Calculated properties

Task: estimate the GGA-PBE result for a (110) film of InN (about 11 Å thick, with Ga for the outermost In).
Answer: valence band maximum below the vacuum level 5.5 eV

Task: estimate the r²SCAN+rVV10 result for a 2D sheet of Cl2 Cr1 O2 V1 (remark: doubtful).
Answer: valence band maximum below the vacuum level 5.9 eV